DFT results

We ran HSE06 ΔSCF on a Ga atom (bonded to 3 O at 1.81 to 1.91 Å and 1 Ga at 2.44 Å; 2.2 Å from the defect's centre; 6.6 Å into the amorphous InGa3Zn2O8 from the other interface) at an O vacancy with added 2 H (charge +2; 5.9 Å into the amorphous InGa3Zn2O8 from the interface) in a stack of amorphous HfO2 on amorphous InGa3Zn2O8 (remark: atoms' shifts narrowly missed their lab check; one small model of the interface; includes a wider rearrangement of the stack; atoms move off their sites; the passivant doesn't stay bonded at the defect) and found that its core-level Ga 2p binding-energy shift (relative to the same atom without the defect) is -0.27 eV.
When a Ga atom (neighbours O at 1.83, 1.88, 1.89 and 1.91 Å; nearest metal Ga at 3.00 Å; 2.52 Å from the defect) at an O vacancy (charge +2; the missing O was bonded to 3 Ga; nearest metals Ga at 2.2 Å, Ga at 2.5 Å, Ga at 2.6 Å, Ga at 3.1 Å and Zn at 3.1 Å) in amorphous Ga-Zn oxide (Ga:Zn = 5:1) is calculated with LAK ΔSCF on r2SCAN geometries (remark: not checked against measurements; a learned potential made the glass; without the cell's charged background, about 0.2 eV higher per unit of positive charge), the core-level Ga 2p binding-energy shift (relative to its element's mean in the defect-free film) is 0.64 eV.